At the r2SCAN+rVV10//rev-vdW-DF2 level, the reaction Ti(CH3CH(CH3)O)4(g) + 1/2 [AlI3]2(g) + 7/2 H2(g) → TiAl(s) + 4 CH3CH(CH3)OH(g) + 3 HI(g) (remark: this method missed its lab check, putting depositions too far uphill) shows a reaction energy (electronic) of 6.91 eV, a free energy of reaction, ΔG_r, at 200 °C and a partial pressure of 1 bar for each gas of 5.41 eV, a free energy of reaction, ΔG_r, at 300 °C and a partial pressure of 1 bar for each gas of 5.05 eV and a free energy of reaction, ΔG_r, at 400 °C and a partial pressure of 1 bar for each gas of 4.72 eV.

At the optB88-vdW//rev-vdW-DF2 level, the reaction MoCp(CO)2(NO)(g) + 17/18 O3(g) → Mo(s) + 5/6 CpH(g) + 2 CO2(g) + 5/6 CO(g) + NO(g) (remark: this method missed its lab check, putting depositions too far uphill) shows a reaction energy (electronic) of -4.45 eV, a free energy of reaction, ΔG_r, at 200 °C and a partial pressure of 1 bar for each gas of -6.32 eV, a free energy of reaction, ΔG_r, at 300 °C and a partial pressure of 1 bar for each gas of -6.69 eV and a free energy of reaction, ΔG_r, at 400 °C and a partial pressure of 1 bar for each gas of -7.06 eV.

According to rev-vdW-DF2, the reaction 1/2 [RhCl3]2(g) + 3/4 Si2H6(g) → Rh(s) + 3/2 SiCl2(g) + 9/4 H2(g) (remark: this method missed its lab check, putting depositions too far uphill) has a reaction energy (electronic) of -2.08 eV, a free energy of reaction, ΔG_r, at 200 °C and a partial pressure of 1 bar for each gas of -3.68 eV, a free energy of reaction, ΔG_r, at 300 °C and a partial pressure of 1 bar for each gas of -3.98 eV and a free energy of reaction, ΔG_r, at 400 °C and a partial pressure of 1 bar for each gas of -4.27 eV.

According to optB88-vdW//rev-vdW-DF2, the reaction 1/2 [CoCl2]2(g) + 3 SiH3N(CH3)2(g) → CoSi2(s) + 3 CH3NCH2(g) + SiCl2(g) + 6 H2(g) (remark: this method missed its lab check, putting depositions too far uphill) has a reaction energy (electronic) of 2.16 eV, a free energy of reaction, ΔG_r, at 200 °C and a partial pressure of 1 bar for each gas of -2.27 eV, a free energy of reaction, ΔG_r, at 300 °C and a partial pressure of 1 bar for each gas of -3.03 eV and a free energy of reaction, ΔG_r, at 400 °C and a partial pressure of 1 bar for each gas of -3.81 eV.